| Formula | Case | Method | Remark | Result |
|---|---|---|---|---|
| amorphous Ga-Zn oxide (Ga:Zn = 2:1) | O atom (bonded to 3 Ga at 1.83 to 1.99 Å), defect-free, quenched sample 4 | HSE06 on r2SCAN geometries | such values missed their lab check; a learned potential made the glass | C_Q (e²qQ/h) of ¹⁷O 5.72 MHz |
| amorphous In-Ga-Zn-O (In:Ga:Zn = 2:3:1) | O atom (bonded to 3 In and 1 Ga; 3.03 Å from the defect) at interstitial H (charge +1; as a hydroxyl; nearest metals Ga at 2.5 Å, In at 2.6 Å, In at 2.8 Å, In at 2.8 Å and In at 3.1 Å) | r2SCAN | such values missed their lab check; a learned potential made the glass | C_Q (e²qQ/h) of ¹⁷O -2.64 MHz; ηQ 0.25 |
| amorphous In-Ga oxide (In:Ga = 1:2) | O atom (bonded to 2 Ga; to 1 In and 2 Ga without the defect; 3.68 Å from the defect) at an O vacancy holding two H (charge +2; as one H on metal and a hydroxyl; the missing O was bonded to 2 In and 1 Ga; nearest metals Ga at 1.9 Å, In at 2.7 Å, Ga at 3.0 Å, Ga at 3.2 Å and In at 3.4 Å) | LAK on r2SCAN geometries | such values missed their lab check; a learned potential made the glass | C_Q (e²qQ/h) of ¹⁷O 3.67 MHz |
| non-crystalline Ga2O3 | O atom (bonded to 3 Ga; 3.87 Å from the defect) at interstitial H (charge -1; as a hydroxyl; nearest metals Ga at 2.4 Å, Ga at 2.5 Å, Ga at 2.6 Å, Ga at 2.6 Å and Ga at 2.9 Å) | LAK on r2SCAN geometries | such values missed their lab check; a learned potential made the glass; metals trap two of the electrons; includes a lasting rearrangement of the glass | C_Q (e²qQ/h) of ¹⁷O 4.97 MHz |
| amorphous In-Ga-Zn-O (In:Ga:Zn = 1:3:2) | O atom (bonded to 1 Ga and 2 Zn; 3.07 Å from the defect) at an O vacancy with one H 2.2 Å away (charge -1; as H on metal; the missing O was bonded to 3 Ga; the metals nearest to the vacant site are Ga at 1.6 Å, Ga at 1.6 Å, Ga at 2.5 Å, Ga at 3.2 Å and Ga at 3.3 Å) | LAK on r2SCAN geometries | such values missed their lab check; a learned potential made the glass; metals trap two of the electrons, and in HSE06 such forms are almost never as stable as charge +1 | C_Q (e²qQ/h) of ¹⁷O 4.06 MHz |
| amorphous In-Ga-O with In:Ga = 1:1 | O atom (bonded to 3 Ga; 2.46 Å from the defect) at an O vacancy with one H 3.0 Å away (charge +1; as H on metal; the missing O was bonded to 2 In and 2 Ga; the metals nearest to the vacant site are In at 2.2 Å, Ga at 2.4 Å, Ga at 2.4 Å, In at 2.8 Å and Ga at 3.4 Å) | LAK on r2SCAN geometries | such values missed their lab check; a learned potential made the glass | C_Q (e²qQ/h) of ¹⁷O 6.27 MHz |
| amorphous In-Zn oxide (In:Zn = 1:2) | O atom (bonded to 1 In and 3 Zn; 2.51 Å from the defect) at an O vacancy holding two H (charge +2; as one H on metal and a hydroxyl; the missing O was bonded to 1 In and 3 Zn; nearest metals Zn at 1.7 Å, In at 1.9 Å, Zn at 2.2 Å, Zn at 2.7 Å and In at 3.3 Å) | HSE06 on r2SCAN geometries | such values missed their lab check; a learned potential made the glass | C_Q (e²qQ/h) of ¹⁷O -2.04 MHz |
| amorphous In-Ga oxide (In:Ga = 3:1) | O atom (bonded to 2 In and 1 Ga; 3.51 Å from the defect) at an O vacancy with one H 3.7 Å away (charge -1; as H on metal; the missing O was bonded to 2 In and 1 Ga; the metals nearest to the vacant site are In at 2.0 Å, In at 2.0 Å, In at 3.4 Å, In at 3.4 Å and In at 3.5 Å) | HSE06 on r2SCAN geometries | such values missed their lab check; a learned potential made the glass; metals trap two of the electrons, and in HSE06 such forms are almost never as stable as charge +1 | C_Q (e²qQ/h) of ¹⁷O 5.33 MHz |